Simulation summary

compound & symmetry & system & method & surface formation energy [J m⁻²] \\
\hline
Sr2Cu2O5 & Pbam & (010) surface, ending in half a plane of O over O and Cu & r²SCAN & 1.1 \\
(001) TbPtAl surface & Pnma & outermost layer Tb, subsurface Pt & r²SCAN & 1.6 \\
(10-1) MgSc$_5$N$_6$ surface & C2/m & outermost layer MgSc$_5$N$_6$, subsurface MgSc$_5$N$_6$ & r²SCAN & 1.3 \\
(10-11) MgIr$_3$Si$_7$ surface & R-3c & outermost layer a half-occupied layer of IrSi, subsurface Si, Si, IrSi and Mg & r²SCAN & 1.8 \\
(001) Mg$_3$ZnO$_4$ surface & Pmmm & outermost layer a half-occupied layer of ZnO, subsurface MgO & r²SCAN & 1.6 \\
(010) Hf$_3$TiO$_8$ surface & P-1 & outermost layer 2 O, subsurface O & r²SCAN & 1.5 \\
Ir2ZnB2 & I4/mmm, no. 139 & (103) slab, top layer B, then Ir & r²SCAN & 1.7 \\
(101) orthorhombic strontium dihydride surface & - & outermost layer SrH, subsurface H & r²SCAN & 0.7 \\